Q: What does DFT-HSE06 give for V_O near the a-HfO2/a-InGa3Zn2O8 interface (z = 1.4 Å into a-InGa3Zn2O8 (z = 0 at interface 1), bonding neighbors: 2 Ga, 1 Hf) (remark: one site in one model; a metastable level; the glass itself may hold the carrier; includes a wider rearrangement of the stack; not converged with the cell's size; this method missed its lab check; includes rebonding)?
A: The vertical level above valence band of amorphous InGa3Zn2O8 (charge +1 to 0) is 3.64 eV, the relaxation energy after the vertical transition (charge +1 to 0) is 1.55 eV and the mass-weighted displacement ΔQ between the charge states (+1/0) is 21.1 amu^½ Å.

Task: estimate the DFT-HSE06 result for interstitial O near the interface of amorphous Al2O3 on amorphous InGa3Zn2O8 (6.4 Å into the amorphous InGa3Zn2O8 from interface 2, bonded to 1 O at charge +2, bonded to 1 Ga + 2 In + 1 Zn at charge -2) (remark: one site in one model; a metastable level; the defect moves or rebonds away from this site; this method missed its lab check).
Answer: vertical level above valence band of amorphous InGa3Zn2O8 (charge -1 to -2) 2.39 eV, relaxation energy after the vertical transition (charge -1 to -2) 1.36 eV and mass-weighted displacement ΔQ between the charge states (-1/-2) 4.5 amu^½ Å